compound	system	functional	remark	result
baddeleyite-type hafnium(IV) oxide	Si at the Hf position (SiHf), μ_tot(q = +1) = 1 μB, μ_tot(q = 0) = 0 μB	DFT-r2SCAN	from an extrapolated curve; such values missed their lab check	relaxation energy (charge +1, from the geometry of charge 0) 0.82 eV; Huang Rhys factor (charge +1, from the geometry of charge 0) 25
beta-trisilicon tetranitride	P at the Si position (PSi), overall spin moment 1 μB when the defect charge is 0, 0 μB when it is -1, metastable arrangement when it is 0	HISS	one charge is never the lowest (negative U); it has rearranged away from the named sites; such values missed their lab check	relaxation energy (charge 0, from the geometry of charge -1) 2.42 eV; relaxation energy (charge -1, from the geometry of charge 0) 2.80 eV
alpha-quartz silicon(IV) oxide	interstitial Fe (Feᵢ), μ_tot(q = +2) = 4 μB, μ_tot(q = +1) = 3 μB	DD-r2SCAN	such values missed their lab check	relaxation energy (charge +2, from the geometry of charge +1) 1.11 eV; relaxation energy (charge +1, from the geometry of charge +2) 1.30 eV